| Formula | Space group | System | Theory | Result | observed |
|---|---|---|---|---|---|
| D022 VAl3 | I4/mmm | - | DFT-r2SCAN | cell length a 3.742 Å; cell parameter along the c axis 8.235 Å; theoretical density 3.798 g/cc; avg. NN distance r_NN 2.646 Å; mean separation ⟨d⟩ between aluminum and its 12 closest neighbors 2.737 Å | a = 3.78, c = 8.321 Å (D022) |
| Cd7Se6Te | R3m | - | DFT-r2SCAN | cell length a 4.380 Å; cell parameter along the c axis 75.10 Å | - |
| monoclinic Cd5S2Se3 | Cm | - | DFT-r2SCAN | cell length a 7.384 Å; b 4.263 Å; cell parameter along the c axis 17.59 Å | - |
| MoSi2-type Ti2Pd | I4/mmm | Ga substituting for Pd, 1 in 9 | DFT-r2SCAN | cell length a 3.088 Å; cell parameter along the c axis 10.07 Å; mean dopant-site bond length (CN = 8) 2.748 Å; relative change in volume per atom 0.454 % | - |
| Ti4FeNi | P4/mmm | - | DFT-r2SCAN | cell length a 2.979 Å; cell parameter along the c axis 9.613 Å; theoretical density 5.956 g/cc; avg. NN distance r_NN 2.581 Å; shortest interatomic distance d_min 2.561 Å | - |
| orthorhombic Mo3VS6Se2 | Imm2 | As_Se, 1/4 substitution | r2SCAN+D3(BJ) | cell length a 3.205 Å; b 24.34 Å; cell parameter along the c axis 5.562 Å; mean dopant-site bond length (CN = 3) 2.533 Å; relative change in volume per atom -0.970 % | - |
| orthorhombic GeS2 | Fdd2 | Sn_Ge (site 1 of 2), 1/12 substitution | DFT-HSE06 | cell length a 10.98 Å; b 23.04 Å; cell parameter along the c axis 8.315 Å; mean dopant-site bond length (CN = 4) 2.404 Å; relative change in volume per atom 1.190 % | - |
| orthorhombic Y2Ni2Al | Immm | - | DFT-r2SCAN | cell length a 4.167 Å; b 5.382 Å; cell parameter along the c axis 8.325 Å; theoretical density 5.731 g/cc; avg. NN distance r_NN 2.658 Å; mean separation ⟨d⟩ between aluminum and its 4 closest neighbors 2.527 Å | - |
| trigonal MoP | P3m1 | - | DFT-PBEsol | cell length a 3.207 Å; cell parameter along the c axis 3.173 Å | - |
| tetragonal AgHg2InS4 | I-42m | - | DFT-r2SCAN | cell length a 5.913 Å; cell parameter along the c axis 11.61 Å; theoretical density 6.155 g/cc; avg. NN distance r_NN 2.514 Å; mean separation ⟨d⟩ between sulfur and its 4 closest neighbors 2.545 Å | - |
| SnSi5C3Ge3 | Pmm2 | P substituting for C (site 1 of 3), 1 in 12 | DFT-r2SCAN | cell length a 3.587 Å; b 3.604 Å; cell parameter along the c axis 15.41 Å; mean dopant-site bond length (CN = 4) 2.415 Å; relative change in volume per atom 2.274 % | - |
| thortveitite (Sc2Si2O7) | - | As_Si, 1/8 substitution | DFT-HSE06 | cell length a 6.486 Å; b 8.536 Å; cell parameter along the c axis 4.759 Å; mean dopant-site bond length (CN = 4) 1.789 Å; relative change in volume per atom 1.829 % | - |
| chalcopyrite CdSnP2 | I-42d | Br_P, 1/16 substitution | DFT-HSE06 | cell length a 5.950 Å; cell parameter along the c axis 11.78 Å; mean dopant-site bond length (CN = 4) 2.940 Å; relative change in volume per atom 2.231 % | - |
| tetragonal Zr2TiO6 | P4_2/mnm | - | DFT-HSE06 | cell length a 4.762 Å; cell parameter along the c axis 9.440 Å; theoretical density 5.062 g/cc; avg. NN distance r_NN 1.995 Å; shortest interatomic distance d_min 1.959 Å | - |
| D022 NbAl3 | - | Hf_Al (site 1 of 2), 1/27 substitution | DFT-r2SCAN | cell length a 3.869 Å; cell parameter along the c axis 8.551 Å; mean dopant-site bond length (CN = 12) 2.875 Å; relative change in volume per atom 1.501 % | - |
| PdGa4Al | I4/mcm | - | DFT-r2SCAN | cell length a 6.390 Å; cell parameter along the c axis 9.911 Å | - |